{"formula": "Ga2B2N3As", "sg": "Pmm2, orthorhombic", "xc": "rVV10", "remark": "without LO-TO splitting", "highest phonon wavenumber at q = 0 (without LO–TO splitting) [cm⁻¹]": 1043}
{"formula": "IrNiGeSi", "sg": "P21/m, monoclinic", "xc": "PET-OMat-S (machine-learned potential)", "remark": "without LO-TO splitting", "highest phonon wavenumber at q = 0 (without LO–TO splitting) [cm⁻¹]": 402}